First-principles data

| Formula | Symmetry | Theory | Result |
|---|---|---|---|
| Fe3UB2 | P6/mmm | DFT (r2SCAN) | imaginary part of the dielectric constant due to interband transitions at 3 eV 17; imaginary part of the dielectric constant due to interband transitions at 5 eV 8.8 |
| Sb | Pm-3m | r2SCAN+rVV10 | imaginary part of the dielectric constant due to interband transitions at 0.5 eV 48; imaginary part of the dielectric constant due to interband transitions at 0.75 eV 23; imaginary part of the dielectric constant due to interband transitions at 1 eV 35; imaginary part of the dielectric constant due to interband transitions at 1.25 eV 61; imaginary part of the dielectric constant due to interband transitions at 1.5 eV 23; imaginary part of the dielectric constant due to interband transitions at 2 eV 7.3 |
| CoCrBaP2 | I-4m2 | DFT (r2SCAN) | imaginary part of the dielectric constant due to interband transitions at 0.5 eV 8.6; imaginary part of the dielectric constant due to interband transitions at 0.75 eV 16; imaginary part of the dielectric constant due to interband transitions at 1 eV 14; imaginary part of the dielectric constant due to interband transitions at 1.25 eV 15; imaginary part of the dielectric constant due to interband transitions at 1.5 eV 13; imaginary part of the dielectric constant due to interband transitions at 2 eV 13 |
| Ga2CoMgLa | P4/mmm | DFT (r2SCAN) | imaginary part of the dielectric constant due to interband transitions at 3 eV 18; imaginary part of the dielectric constant due to interband transitions at 5 eV 7.8 |
| Y5Ir2Ge | I4/mcm | DFT (r2SCAN) | imaginary part of the dielectric constant due to interband transitions at 3 eV 13; imaginary part of the dielectric constant due to interband transitions at 5 eV 7.1 |
| Cu4Pt3Pd2 | C2/m | DFT (r2SCAN) | imaginary part of the dielectric constant due to interband transitions at 0.5 eV 128; imaginary part of the dielectric constant due to interband transitions at 0.75 eV 71; imaginary part of the dielectric constant due to interband transitions at 1 eV 52; imaginary part of the dielectric constant due to interband transitions at 1.25 eV 43; imaginary part of the dielectric constant due to interband transitions at 1.5 eV 32; imaginary part of the dielectric constant due to interband transitions at 2 eV 21 |
| Mo3Ta | P2_1/m | DFT (r2SCAN) | imaginary part of the dielectric constant due to interband transitions at 0.5 eV 73; imaginary part of the dielectric constant due to interband transitions at 0.75 eV 47; imaginary part of the dielectric constant due to interband transitions at 1 eV 40; imaginary part of the dielectric constant due to interband transitions at 1.25 eV 39; imaginary part of the dielectric constant due to interband transitions at 1.5 eV 34; imaginary part of the dielectric constant due to interband transitions at 2 eV 27 |
| CuPdLa2Si2 | P-6m2 | DFT (r2SCAN) | imaginary part of the dielectric constant due to interband transitions at 0.5 eV 30; imaginary part of the dielectric constant due to interband transitions at 0.75 eV 57; imaginary part of the dielectric constant due to interband transitions at 1 eV 42; imaginary part of the dielectric constant due to interband transitions at 1.25 eV 25; imaginary part of the dielectric constant due to interband transitions at 1.5 eV 19; imaginary part of the dielectric constant due to interband transitions at 2 eV 8.0 |